Within SCAN, hexagonal In2AlP3 [#182] (remark: doubtful: it includes the strain energy of another functional's geometry) is found to have an enthalpy of formation of -0.07 eV/atom.
SrCaTi2F10 [C2] was studied in DFT (PBEsol), where its B_0 equals 71 GPa.
hexagonal BeNaAs [#187] was studied in HSE06 hybrid DFT, where its calculated bandgap energy equals 1.07 eV.
tetragonal CuAuCaSi2 [#119] (in the unit cell of CaNiCuSi2) was studied in SCAN, where its density of states within about 0.2 eV of the Fermi energy equals 0.248 states/eV per atom.